{"formula": "triclinic C18H4F4N4S4", "sg": "#2", "case": "at 3 GPa", "xc": "HSE06+D3", "longest H–X distance (X = first-shell neighbor) [Å]": 1.080, "volume change [%]": -14.48}
{"formula": "monoclinic C3H9ClSn", "sg": "#11", "case": "at 2 GPa", "xc": "HSE06+D3", "longest H–X distance (X = first-shell neighbor) [Å]": 1.086, "volume change [%]": -15.14}
{"formula": "triclinic C5H7N11O6", "sg": "#2", "case": "at 3 GPa", "xc": "rVV10", "longest H–X distance (X = first-shell neighbor) [Å]": 1.079, "volume change [%]": -10.54}
{"formula": "C8H18N4O6", "sg": "P21/c", "case": "at 2 GPa", "xc": "r2SCAN+D3(BJ)", "longest H–X distance (X = first-shell neighbor) [Å]": 1.091, "volume change [%]": -9.094}